1. the reaction N2H4* → 2 NH2* on Ru(0001) precovered with 2.9 CH2CHCH2 per nm², 1.02 nm² cell: rev-vdW-DF2 N-N distance in the transition state (breaking bond) 1.81 Å, magnitude of the transition state's imaginary frequency (rigid slab) 451 cm-1, net Bader charge on the adsorbate in the transition state -0.11 e, zero-point correction to the forward barrier -0.08 eV